W3MoSe4Te3S in Pm | r2SCAN+rVV10 | directionally averaged hole effective mass (harmonic mean): 1.018 m_0